| Crystal | Case | Functional | Remark | Result |
|---|---|---|---|---|
| NH3* + Cl* → NH2* + HCl* on Rh(111) (4.0 Cl/nm² precoverage) | 1.01 nm² of surface per periodic cell | rev-vdW-DF2 | not checked against measurements; an adsorbed state may be short-lived | reaction energy (each species adsorbed separately) 1.46 eV |
| reaction SiHCH3* → CH3* + SiH* on Si/Ti-terminated C54-TiSi2(131) (axes a < b < c) | - | RPBE//rev-vdW-DF2 | not checked against measurements | reaction energy (each species adsorbed separately) 0.39 eV |
| SiI2(CH3)2* fragmentation step giving SiI2CH3* + CH3* on an Mo(110) slab | - | optB88-vdW//rev-vdW-DF2 | not checked against measurements | reaction energy (each species adsorbed separately) -0.32 eV |
| amorphous Si28B24N54C8H10 cell representing SiBCN with 8 at.% H | reaction Si-C + NH3 → Si-NH2 + H-C of one molecule with one Si-C bond, attack on Si bonded to 3 N and 1 C, cleaving one typical 1.82 Å bond to C that carries 2 B and 2 Si, at 104°, 111° and 119° to that bond | r²SCAN+rVV10 | this method missed its lab check on reaction energies; the glass is a bond-switching model; other bonds change too; this glass's gap and easiest reactions may be those of defects | reaction energy (from the free gas and the empty glass, negative if favourable) 6.52 eV |
| CH3CH* fragmentation step giving CH3* + CH* on an Ir(211) slab | - | r²SCAN+rVV10//rev-vdW-DF2 | not checked against measurements | reaction energy (each species adsorbed separately) -0.50 eV |
| elementary step CH2C(CH2)N* + * → CH2CN* + CH2* on Si-terminated NiSi2(111) | - | optB88-vdW//rev-vdW-DF2 | not checked against measurements | reaction energy (each species adsorbed separately) 1.20 eV |
| a-Al2O3 with a surface OH coverage of 7.2 per nm² | reaction O-[C4H12NSi]* + Hf(NMe2)4 → O-Hf(NMe2)3* + [C4H12NSi]NMe2 (Hf(NMe2)4 = tetrakis(dimethylamido)hafnium) at a full inhibitor layer of bis(dimethylamino)dimethylsilane (bound by SiMe2(NMe2)2 + H* → SiC4H12N* + C2H7N; 1.8 per nm²), less one molecule per cell,, cell footprint 1.11 nm² | HSE06-D3(BJ)//r²SCAN+rVV10 | not checked against measurements; one patch of a glass that a learned potential made; the slab has a lower form | reaction energy (from the separated reactants to the adsorbed products) -0.12 eV; reaction energy (from the separated reactants to the separated products) -0.11 eV |
| CH3CH2CH2* → CH3CHCH2* + H* on Ni(111) | - | optB88-vdW//rev-vdW-DF2 | not checked against measurements | reaction energy (each species adsorbed separately) -0.40 eV |
| Si(100)-(2×1), with one H on each dimer atom | reaction Mo(cht)(CO)3 → Mo(cht)(CO)2* + CO (Mo(cht)(CO)3 = tricarbonyl(cycloheptatriene)molybdenum), 1.18 nm² cell | rev-vdW-DF2//r²SCAN+rVV10 | not checked against measurements | reaction energy (from the separated reactants to the adsorbed products) 0.57 eV; reaction energy (from the separated reactants to the separated products) 0.67 eV; desorption energy of the gaseous product 0.11 eV |
| C2H5* → C2H4* + H* on Ru(10-15) | - | rev-vdW-DF2 | not checked against measurements | reaction energy (each species adsorbed separately) -0.53 eV |
| amorphous SiO2 with 4.1 OH per nm² | reaction O-H* + HfCl4 → O-HfCl3* + HCl at a full inhibitor layer of trimethoxy(propyl)silane (bound by Si(nPr)(OMe)3 + H* → SiC5H13O2* + CH4O; 2.8 per nm²), less one molecule per cell,, 1.45 nm² cell | ωB97M-V//r²SCAN+rVV10 | not checked against measurements; one patch of a glass that a learned potential made; the separated products may be too high; the slab has a lower form | reaction energy (from the separated reactants to the separated products) -0.95 eV |
| fluorinated β-Ga2O3(010), with 11.6 F per nm² | ligand transfer F* + BBr3 → Br* + BFBr2, which hands Br to a top Ga atom (originally bonded to 3 F and 2 O), 1.37 nm² cell | HSE06-D3(BJ)//r²SCAN+rVV10 | not checked against measurements; the ligand ends on another atom; the surface is metastable, as it has a lower form | reaction energy (from the separated reactants to the separated products) -1.24 eV |
| hydrogenated amorphous silicon carbide (SiC:H) with 42% H (modelled as Si40C44H60) | reaction Si-CH3 + H2 → Si-H + CH4 of one molecule with one Si-CH3 bond, at one 1.86 Å bond picked as typical, with the attacked Si bonded to 4 C, and the leaving C to 3 H and 1 Si at angles of 107°, 113° and 114° to the bond | r²SCAN on r²SCAN+rVV10 geometries | the same calculation in r2SCAN+rVV10 missed its lab check on reaction energies; the glass is a bond-switching model | reaction energy (from the free gas and the empty glass, with the by-product removed to the gas, negative if favourable) -0.42 eV |
| surface reaction Al(C2H5)3Cl_ads → Al(C2H5)3_ads + Cl_ads on IrAl(110), Al/Ir termination | - | rev-vdW-DF2 | this method puts whole depositions too far uphill; a bond is so stretched that an adsorbate may be little more than its pieces | reaction energy (each species adsorbed separately) -0.21 eV |
| Ta(NH)F2*-to-Ta(HF)NF* step on an ε-TaN(10-11) slab terminated by N atoms | - | r²SCAN+rVV10//rev-vdW-DF2 | this method puts whole depositions too far uphill | reaction energy (each species adsorbed separately) 1.90 eV |
| carbon-doped oxide (SiCOH) with one CH3 for every three Si (amorphous Si30C10O55H30 model) | reaction Si-O + H2O → Si-OH + H-O of one molecule with one Si-O bond, single 1.62 Å bond picked for low TS energy, attacked Si 4-fold coordinated by O, leaving O 2-fold coordinated by Si, bond angle at that O 122° | r²SCAN+rVV10 | this method missed its lab check on reaction energies; the glass is a bond-switching model | reaction energy (from the free gas and the empty glass, negative if favourable) -0.31 eV |
| the reaction Al(CH3CH(CH2)CH3)Cl2* → AlCl2* + CH3CH(CH2)CH3* on Al-terminated Al3Ta(110) | - | r²SCAN+rVV10//rev-vdW-DF2 | this method puts whole depositions too far uphill | reaction energy (each species adsorbed separately) 0.71 eV |
| otherwise hydrogen-terminated germanium (001)-2×1 surface in which the first atom shares its dimer with one boron atom | reaction Cl* + H* → HCl(g) (recombinative desorption) at neighbouring atoms of two dimers in one row (Ge-Cl and Ge-H), B left uncapped by H, simulation cell 2.56 nm² in area | RPBE//r²SCAN+rVV10 | not checked against measurements | reaction energy (to the separated products) 1.51 eV |
| a-HfO2 with a surface OH coverage of 6.7 per nm² | reaction ZrCp(NMe2)3 → Zr(C5H5)(NMe2)2* + NMe2* (ZrCp(NMe2)3 = (cyclopentadienyl)tris(dimethylamido)zirconium), cell footprint 1.19 nm² | optB88-vdW//r²SCAN+rVV10 | not checked against measurements; one patch of a glass that a learned potential made | reaction energy (from the separated reactants to the adsorbed products) -0.57 eV |
| amorphous WO3 with 4.1 OH per nm² (a model of tungsten's native oxide) | reaction O-H* + Ru(PhEt)(Et-chd) → O-Ru(PhEt)(Et-chd·H)* (Ru(PhEt)(Et-chd) = (1-ethyl-1,4-cyclohexadiene)(ethylbenzene)ruthenium), 1.46 nm² cell | HSE06-D3(BJ)//r²SCAN+rVV10 | not checked against measurements; its electronic state is in doubt; one patch of a glass that a learned potential made | reaction energy (from the separated reactants to the adsorbed products) -1.65 eV |
| cyclo[C(CHCH2)CHCHCHCH]* → cyclo[C(CHCH2)CCHCHCH]* + H* on Si-terminated IrSi(011) (b < a < c) | - | RPBE//rev-vdW-DF2 | not checked against measurements | reaction energy (each species adsorbed separately) 0.15 eV |
| loss of one H atom from adsorbed C2H5 to the surface, forming C2H4* and H*, on Si-terminated NbSi2(10-12) | - | optB88-vdW//rev-vdW-DF2 | not checked against measurements | reaction energy (each species adsorbed separately) 0.26 eV |
| decomposition CH3NH2* → CH2NH2* + H* over Ni-terminated δ-Ni2Si(100), indexed with b < a < c | - | optB88-vdW//rev-vdW-DF2 | not checked against measurements | reaction energy (each species adsorbed separately) 0.64 eV |
| amorphous Ta2O5 with 4.7 OH per nm² | reaction Ru(acac)3 → Ru(acac)2* + acac* (Ru(acac)3 = tris(acetylacetonato)ruthenium), 1.27 nm² cell | rev-vdW-DF2//r²SCAN+rVV10 | not checked against measurements; one patch of a glass that a learned potential made; other bonds change too; the slab has a lower form | reaction energy (from the separated reactants to the adsorbed products, with the surface annealed) 0.29 eV |
| the reaction TiCl4* + H* → TiCl3* + HCl* on Al-terminated Al3Ti(110) | - | rev-vdW-DF2 | this method puts whole depositions too far uphill | reaction energy (each species adsorbed separately) 1.73 eV |
| surface reaction WOF4(ads) + B(ads) → WOF3(ads) + BF(ads) on W(110) | - | RPBE//rev-vdW-DF2 | this method puts whole depositions too far uphill | reaction energy (each species adsorbed separately) -1.38 eV |
| AlH2(N(CH3)2)(a) → AlH2(a) + N(CH3)2(a) on mixed Al/Co-terminated CoAl (110) | - | optB88-vdW//rev-vdW-DF2 | this method puts whole depositions too far uphill | reaction energy (each species adsorbed separately) 0.70 eV |
| NH2/NH-terminated amorphous Si3N4 (4.3 NH2/nm², 4.3 NH/nm²) | reaction N-H* + Ru(dmpd)2 → N-Ru(dmpd)* + Hdmpd (Ru(dmpd)2 = bis(2,4-dimethylpentadienyl)ruthenium), cell footprint 1.16 nm² | HSE06-D3(BJ)//r²SCAN+rVV10 | not checked against measurements; its edge-sharing tetrahedra may be unusually reactive; one patch of a glass that a learned potential made; the slab has a lower form | reaction energy (from the separated reactants to the adsorbed products) -0.21 eV; reaction energy (from the separated reactants to the separated products) 1.12 eV; reaction energy (from the separated reactants to the separated products, with the surface annealed) 1.01 eV; desorption energy of the gaseous product 1.34 eV |
| the reaction CH2CHCHCHCHCHCC* + O* → CHCHCHCHCHCHCC* + OH* on Cu(111) | - | r²SCAN+rVV10//rev-vdW-DF2 | not checked against measurements | reaction energy (each species adsorbed separately) -0.26 eV |
| *ScCl3 + *H → *ScCl2 + *HCl on the mixed Al/Sc-terminated Al3Sc(111) surface | - | rev-vdW-DF2 | this method puts whole depositions too far uphill | reaction energy (each species adsorbed separately) 2.46 eV |
| the reaction NH3* + Br* → NH2* + HBr* on Si-terminated ZrSi2(021) (axes c < a < b) | - | optB88-vdW//rev-vdW-DF2 | not checked against measurements | reaction energy (each species adsorbed separately) 0.94 eV |
| hydrogenated a-SiCN containing 39 atom % H (Si36N22C28H54 supercell) | reaction Si-C + H2O → Si-OH + H-C of one molecule with one Si-C bond, mean value for 3 representative bonds | r²SCAN+rVV10 | this method missed its lab check on reaction energies; the glass is a bond-switching model | reaction energy (from the free gas and the empty glass, negative if favourable) 0.53 eV |